When cyclo[C(C(CH)(CH3))CHCHC(CH3)CHCH]_ad + O_ad → cyclo[C(C(C)(CH3))CHCHC(CH3)CHCH]_ad + OH_ad on the (0001) surface of Ru is calculated with rev-vdW-DF2 (remark: this method missed its lab check), the Ea relative to separately adsorbed reactants is 1.50 eV.
We ran r²SCAN+rVV10//rev-vdW-DF2 on MoO2I2* + B* -> MoO2I* + BI* on Mo (321) (remark: the same calculation in rev-vdW-DF2 missed its lab check; only an estimate, as no saddle converged; the top lies below the separated reactants or products) and found that its Ea relative to separately adsorbed reactants is 0.53 eV.
When the step SiCH3(ad) + H(ad) → CH4(ad) + Si(ad) on the Ni termination of δ-Ni2Si(100) in the b < a < c cell setting is calculated with RPBE//rev-vdW-DF2, the Ea relative to separately adsorbed reactants is 2.03 eV.
When MoCl(ads) + H(ads) → Mo(ads) + HCl(ads) on Si-terminated Mo5Si3(110) is calculated with r²SCAN+rVV10//rev-vdW-DF2 (remark: the same calculation in rev-vdW-DF2 missed its lab check; the saddle is mainly another motion than the bond's breaking; the top lies below the separated reactants or products), the Ea relative to separately adsorbed reactants is 2.67 eV.
When the TaF5 + AlCl2 → TaF4 + AlCl2F reaction with all species adsorbed on Al-terminated Al3Ta(110) is calculated with r²SCAN+rVV10//rev-vdW-DF2 (remark: the same calculation in rev-vdW-DF2 missed its lab check), the Ea relative to separately adsorbed reactants is 0.06 eV.
We ran RPBE//rev-vdW-DF2 on the reaction TiCp2* + H* → Ti(Cp)* + CpH* on Si-terminated C54-TiSi2(111) (remark: the saddle is only one stage's, and another may be higher; DFT didn't follow the whole path) and found that its Ea relative to separately adsorbed reactants is 1.81 eV.
When the reaction Cu(acac)2* + O* → Cu(acac)* + CH3C(O)2CHC(CH3)O* on Cu(111) (acac: acetylacetonate) is calculated with RPBE//rev-vdW-DF2 (remark: the saddle is only one stage's, and another may be higher; DFT didn't follow the whole path), the Ea relative to separately adsorbed reactants is 1.21 eV.
When the reaction PtF6* + Si* → PtF5* + SiF* on Si-terminated PtSi(011) (axes b < a < c) is calculated with rev-vdW-DF2 (remark: this method missed its lab check; the surface itself rearranges; DFT didn't follow the whole path), the Ea relative to separately adsorbed reactants is 0.74 eV.
When CHCHCHCHC* + O* -> CCHCHCHC* + OH* on Rh (111) is calculated with rev-vdW-DF2 (remark: this method missed its lab check), the Ea relative to separately adsorbed reactants is 1.39 eV.
When the reaction Mo(NH2)Br* + H* → Mo(NH2)* + HBr* on Mo/N-terminated β-Mo2N(001) is calculated with optB88-vdW//rev-vdW-DF2 (remark: the same calculation in rev-vdW-DF2 missed its lab check; the program warned about an electronic state; the saddle is only one stage's, and another may be higher; DFT didn't follow the whole path; the top lies below the separated reactants or products), the Ea relative to separately adsorbed reactants is 2.63 eV.
When the reaction H2O* + I* → HI* + OH* on Si-terminated tetragonal WSi2(112) is calculated with rev-vdW-DF2 (remark: this method missed its lab check; a lower minimum lies just before the saddle; the top lies below the separated reactants or products), the Ea relative to separately adsorbed reactants is 0.29 eV.
When the Al(CH3)3 + RuF5 → Al(CH3)3F + RuF4 reaction with all species adsorbed on Al-terminated RuAl(100) is calculated with optB88-vdW//rev-vdW-DF2 (remark: the same calculation in rev-vdW-DF2 missed its lab check; a lower minimum lies just before the saddle; DFT didn't follow the whole path), the Ea relative to separately adsorbed reactants is 0.28 eV.
We ran rev-vdW-DF2 on the reaction Co(iPr-amd)2* + O* → Co(iPr-amd)* + CH3CH(CH3)NC(CH3)(O)NCH(CH3)CH3* on Co(0001) (iPr-amd: N,N'-diisopropylacetamidinate) (remark: this method missed its lab check; the barrier may be far too high, as the path may not begin at the reactant's lowest pose; only an estimate, as no saddle converged) and found that its Ea relative to separately adsorbed reactants is 2.89 eV.
We ran RPBE//rev-vdW-DF2 on the surface reaction SiH4_ads + I_ads → SiH3_ads + HI_ads on Si-terminated Mo3Si(110) and found that its Ea relative to separately adsorbed reactants is 1.64 eV.
We ran RPBE//rev-vdW-DF2 on the reaction Ni(acac)* + H* → Ni* + Hacac* on Al/Ni-terminated NiAl(110) (Hacac: acetylacetone (enol), acac: acetylacetonate) (remark: the saddle is only one stage's, and another may be higher; DFT didn't follow the whole path; the top lies below the separated reactants or products) and found that its Ea relative to separately adsorbed reactants is 1.86 eV.
When BH3* + F* -> BH2* + HF* on Ir (111) is calculated with RPBE//rev-vdW-DF2, the Ea relative to separately adsorbed reactants is 0.54 eV.
When Ta(NH)I4* + H* → Ta(NH)I3* + HI* on the N-terminated ε-TaN(10-11) surface is calculated with RPBE//rev-vdW-DF2 (remark: a much lower path may exist; a reactant or product has no intact minimum), the Ea relative to separately adsorbed reactants is 2.84 eV.
We ran rev-vdW-DF2 on the reaction TiF4* + AlH2* → AlH2F* + TiF3* on Al-terminated Al3Ti(110) (remark: this method missed its lab check; the saddle has no imaginary mode on a rigid slab) and found that its Ea relative to separately adsorbed reactants is 0.55 eV.
We ran rev-vdW-DF2 on the bimolecular surface reaction of WOF4 and AlH2 adsorbates to WOF3 and AlH2F adsorbates on the (110) face of tungsten (remark: this method missed its lab check) and found that its Ea relative to separately adsorbed reactants is 0.26 eV.
When the elementary step AlH(CH3)2Cl* + Ti(CH3)Cl2* → Al(CH3)2Cl* + TiH(CH3)Cl2* on the Al-terminated (110) surface of γ-TiAl is calculated with rev-vdW-DF2 (remark: this method missed its lab check; a bond is so stretched that an adsorbate may be little more than its pieces; the saddle is only one stage's, and another may be higher; the barrier may be far too high, as the path may not begin at the reactant's lowest pose; the path may not begin at the reactant's pose; DFT didn't follow the whole path), the Ea relative to separately adsorbed reactants is 0.31 eV.
We ran r²SCAN+rVV10//rev-vdW-DF2 on the reaction Co(EtCp)2* + H* → Co(EtCp)* + EtCpH* on Al/Co-terminated CoAl(110) (EtCpH: 1-ethylcyclopentadiene) (remark: the same calculation in rev-vdW-DF2 missed its lab check; the energy of spin polarization is rev-vdW-DF2's; may be too high, as its change with spin is borrowed; DFT didn't follow the whole path; the slab's lower magnetic state isn't used) and found that its Ea relative to separately adsorbed reactants is 1.47 eV.
We ran optB88-vdW//rev-vdW-DF2 on the step in which adsorbed Ir(CH2CHCH2)2 and adsorbed H react to give adsorbed Ir(CH2CHCH2) and adsorbed CH3CHCH2 on Al/Ir-terminated IrAl(110) (remark: the same calculation in rev-vdW-DF2 missed its lab check; a bond is so stretched that an adsorbate may be little more than its pieces; the path may not begin at the reactant's pose) and found that its Ea relative to separately adsorbed reactants is 0.80 eV.
We ran optB88-vdW//rev-vdW-DF2 on the TaF5 + SiH3 → TaF4 + SiH3F reaction with all species adsorbed on Si-terminated TaSi2(10-12) (remark: the same calculation in rev-vdW-DF2 missed its lab check; the saddle is only one stage's, and another may be higher; DFT didn't follow the whole path) and found that its Ea relative to separately adsorbed reactants is 0.78 eV.
When the reaction Si3H8* + Cl* → SiH3SiH2SiH2* + HCl* on Si-terminated tetragonal MoSi2(112) is calculated with rev-vdW-DF2 (remark: this method missed its lab check), the Ea relative to separately adsorbed reactants is 1.40 eV.
We ran r²SCAN+rVV10//rev-vdW-DF2 on the reaction Hf(N(CH3)2)2N* + H* → Hf(N(CH3)2)N* + HN(CH3)2* on Hf/N-terminated HfN(100) (remark: the same calculation in rev-vdW-DF2 missed its lab check; the program warned about an electronic state; the saddle is only one stage's, and another may be higher; a much lower path may exist; DFT didn't follow the whole path) and found that its Ea relative to separately adsorbed reactants is 2.74 eV.
We ran r²SCAN+rVV10//rev-vdW-DF2 on the step in which adsorbed Co(CH2CHCH2)(CO)3 and adsorbed H react to give adsorbed Co(CO)3 and adsorbed CH3CHCH2 on Co/Si-terminated CoSi(100) (remark: the same calculation in rev-vdW-DF2 missed its lab check; the energy of spin polarization is rev-vdW-DF2's; the saddle is only one stage's, and another may be higher; DFT didn't follow the whole path; the slab's lower magnetic state isn't used) and found that its Ea relative to separately adsorbed reactants is 0.96 eV.